{"formula": "cubic ZrIrPdAl", "sg": "F-43m, cubic", "xc": "r²SCAN", "electronic density of states near the Fermi level (within about 0.2 eV) [states/eV per atom]": 0.529, "average Fermi velocity [10⁵ m/s]": 4.912}
{"formula": "rhombohedral CaCu2Al (11-20) surface", "sg": "R-3m, rhombohedral", "case": "12.6 Å slab", "xc": "r²SCAN", "mean NN distance [angstrom]": 2.547, "film thickness measured between the outermost atomic centers [angstrom]": 10.59, "shortest interatomic distance d_min [angstrom]": 2.417}
{"formula": "Sc2S3", "sg": "Fddd", "case": "Sb substituting for Sc (site 1 of 2), 1 in 16", "xc": "r²SCAN", "substitutional energy [eV]": 5.18}
{"formula": "tetragonal MgAu2Al", "sg": "I4/mmm, tetragonal", "xc": "EAM (force field)", "remark": "doubtful: it relaxed to a cell whose proportions differ from the given one's by over 8%", "E_mix (ref. Mg3Al and Au3Al, both I4/mmm) [meV atom⁻¹]": 145.6}
{"formula": "InGaS3", "sg": "P61", "case": "V substituting for Ga, 1 in 6", "xc": "r²SCAN", "total magnetization of the cell [Bohr magnetons]": 2, "highest spin magnetic moment among all atomic sites [Bohr magnetons]": 1.716}
{"formula": "orthorhombic Zr3CAs", "sg": "Cmcm, orthorhombic", "case": "P_{As} defect, substituted fraction x = 1/6", "xc": "HSE", "electronic density of states near the Fermi level (within about 0.4 eV) [states/eV per atom]": 0.327}
{"formula": "VCoSi", "sg": "R-3m", "case": "(11-20) surface, 5.6 Å film", "xc": "PBEsol+DMFT", "largest long-lived d-shell local moment in the paramagnetic state [Bohr magnetons]": 1.910, "maximum instantaneous local moment of a d shell [Bohr magnetons]": 2.620, "ratio of the quasiparticle effective mass to the band mass": 2.512}
{"formula": "tetragonal Ba2Ti5O9", "sg": "P4/mmm, tetragonal", "case": "neutral H_{i} defect, 32-atom cell, chemical potentials of the pure elements", "xc": "r2SCAN+D3(BJ)-ATM", "E_form [eV]": -0.82}
{"formula": "In3GaP2As2", "sg": "R3m", "case": "N substituting for P (site 4 of 4), 1 in 12", "xc": "r²SCAN", "lattice parameter a [angstrom]": 4.139, "cell length c [angstrom]": 81.40, "average nearest-neighbor distance at the 4-coordinate dopant site [angstrom]": 2.239, "change in average atomic volume [%]": -2.031}
{"formula": "tetragonal Hf2RuSi2", "sg": "P4/mbm, tetragonal", "xc": "DFT-LDA", "remark": "doubtful: it includes the strain energy of another functional's geometry", "ΔH_f [eV atom⁻¹]": -0.91}
{"formula": "Hf4GePN2", "sg": "P-6m2", "case": "neutral O interstitial, 32-atom cell", "xc": "HSE", "electronic density of states near the Fermi level (within about 0.4 eV) [states/eV per atom]": 0.256}
{"formula": "tetragonal SnGe9Si2", "sg": "P-4m2, tetragonal", "case": "neutral V_{Sn} defect, 48-atom cell, chemical potentials of the pure elements", "xc": "PET-MAD-S 1.6 (machine-learned potential)", "E_form [eV]": 1.92}